Simulation summary

| Formula | Symmetry | Case | Functional | Electron work function [eV] |
|---|---|---|---|---|
| Th2Cu2Sn | P4/mbm | (111) surface | DFT-r2SCAN | 3.34 |
| Y3Pd | No. 62 | (021) face | DFT-r2SCAN | 3.23 |
| TiPt2Cu | No. 139 | (001) face | DFT-r2SCAN | 4.60 |
| ThNi2Al3 | P6/mmm | (11-20) surface, no spin | DFT-r2SCAN | 4.11 |
| Hf2AuAl3 | R-3m | (01-15) surface | DFT-r2SCAN | 4.12 |
| Nb2W3Mo4 | No. 164 | (11-20) face | DFT-r2SCAN | 4.58 |
| Ti2SiN | P63/mmc | (10-10) surface | DFT-r2SCAN | 3.60 |
| UReB3 | No. 194 | (10-13) face | DFT-r2SCAN | 3.79 |